Calculated properties

| Formula | Space group | System | Theory | Remark | Electron affinity (EA) [eV] |
|---|---|---|---|---|---|
| AgZnInTe3 | Cm | (010) surface, 8.9 Å film | DFT (r2SCAN) | - | 3.76 |
| (100)-oriented CdAg2GeS4 surface | I-42m, no. 121 | 8.4 Å thick film | DFT (r2SCAN) | - | 5.29 |
| RbMnVCl6 | P312 | (11-20) surface, 9.5 Å film | DFT-PBEsol | doubtful: the cells may differ in a second way, such as a distortion that only some of them made, so their differences needn't come from the stated change | 5.39 |
| SrAg2Te2 | C2/c | (001) surface, 10.1 Å film | hybrid DFT (HSE06) | - | 2.88 |